| Compound | Space group | System | Theory | Remark | Result |
|---|---|---|---|---|---|
| 3C-SiC | F-43m | Hf on Si's site, neutral, 1e20 defects/cm³ | PBEsol (partly with r²SCAN force constants) + T-matrix and Boltzmann transport | the same calculation in r2SCAN missed its lab check; from a small supercell, whose images affect the defect strongly | mean phonon-defect scattering rate (2 THz) 5.5 ns⁻¹; mean phonon-defect scattering rate (3 THz) 220 ns⁻¹; mean phonon-defect scattering rate (4 THz) 390 ns⁻¹; mean phonon-defect scattering rate (6 THz) 83 ns⁻¹; mean phonon-defect scattering rate (8 THz) 89 ns⁻¹; mean phonon-defect scattering rate (12 THz) 73 ns⁻¹ |
| RhCl(PF3)2···Si2H6 precursor complex on the gas-phase silylation pathway to Rh(SiH3)(PF3)2 + SiH3Cl | - | total electron spin 0 | ωB97X-D3(BJ) | - | entropy at 298 K and 1 bar relative to the separated reactants -175.6 J/(mol K); Rh-Si distance (additional bond between the two reactants) 2.32 Å; Rh-Si Mayer bond order (additional bond between the two reactants) 0.91; total Hirshfeld charge on the first reactant's atoms 0.11 e |
| aqueous-phase reaction between Si(OH)2(CH3)(OSiH3) and H2O forming CH4 and Si(OH)3(OSiH3) | - | non-ionized species at 1 mol·L⁻¹ in pure water, solvent not modeled explicitly | DLPNO-CCSD(T)/CBS//B3LYP-D4 plus ωB97M-V/SMD solvation | checked against only a few measurements | Gibbs energy of reaction at 25 °C -100.4 kJ/mol |
| zinc-blende GeSi | - | substitutional gold on the germanium site (Au_Ge) | HSE06 | - | distance from the Au atom to its nearest neighbour, Si (charge +1) 2.38 Å; displacement of the Au atom from the lattice site (charge +1) 0.17 Å; distance from the Au atom to its nearest neighbour, Si (charge 0) 2.37 Å; displacement of the Au atom from the lattice site (charge 0) 0.14 Å; distance from the Au atom to its nearest neighbour, Si (charge -1) 2.36 Å; displacement of the Au atom from the lattice site (charge -1) 0.09 Å |